First-principles data

[r2SCAN on PBEsol geometries] YSi (space group Cmcm), randomly placed Y atoms on Si sites, 6.2 per 100 lattice sites, or 12% of the Si sites: rough share of the projected density of states at the Fermi level (on Y) = 92 %, rough share of the projected density of states at the Fermi level (on Si) = 8 %
[r2SCAN on PBEsol geometries] Ru36Al24C40 in the amorphous state, melt-quenched (remark: some light atoms bonded to each other; not fully relaxed; a learned potential made the glass): rough share of the projected density of states at the Fermi level (on Ru) = 86 %, rough share of the projected density of states at the Fermi level (on Al) = 3 %, rough share of the projected density of states at the Fermi level (on C) = 11 %
[r2SCAN on PBEsol geometries] columbium (Nb) (space group Im-3m), randomly distributed N interstitials, 6.0 per 100 lattice sites: rough share of the projected density of states at the Fermi level (on Nb) = 100 %, rough share of the projected density of states at the Fermi level (on N) = 0.0 %
[r2SCAN on PBEsol geometries] Cu (space group Fm-3m), randomly placed Hf atoms on Cu sites, 2.9 per 100 lattice sites: rough share of the projected density of states at the Fermi level (on Cu) = 92 %, rough share of the projected density of states at the Fermi level (on Hf) = 8 %
[r2SCAN on PBEsol geometries] amorphous Rh50Ti50, melt-quenched (remark: a learned potential made the glass): rough share of the projected density of states at the Fermi level (on Rh) = 38 %, rough share of the projected density of states at the Fermi level (on Ti) = 62 %
[r2SCAN on PBEsol geometries] cobalt disilicide (CoSi2) (space group Fm-3m), randomly distributed Sb_Si substitutional defects, 12.1 per 100 lattice sites, or 18% of the Si sites: rough share of the projected density of states at the Fermi level (on Co) = 73 %, rough share of the projected density of states at the Fermi level (on Si) = 20 %, rough share of the projected density of states at the Fermi level (on Sb) = 7 %
[r2SCAN on PBEsol geometries] Ta (space group Im-3m), randomly placed Sn atoms on Ta sites, 12.0 per 100 lattice sites: rough share of the projected density of states at the Fermi level (on Ta) = 97 %, rough share of the projected density of states at the Fermi level (on Sn) = 3 %
[r2SCAN on PBEsol geometries] Ru30Al45N25 in the amorphous state, melt-quenched (remark: its elements have begun to separate, so it may depend on the cell's size; not fully relaxed; a learned potential made the glass): rough share of the projected density of states at the Fermi level (on Ru) = 92 %, rough share of the projected density of states at the Fermi level (on Al) = 3 %, rough share of the projected density of states at the Fermi level (on N) = 4 %